| formula | symmetry | theory | remark | enthalpy of mixing ΔH_mix from the Pm end members SnSi2N4 and GeSi2N4 [meV/atom] |
|---|---|---|---|---|
| monoclinic ordered Sn0.5Ge0.5Si2N4 | Pm | HSE03 | doubtful: it includes the strain energy of another functional's geometry | 12.18 |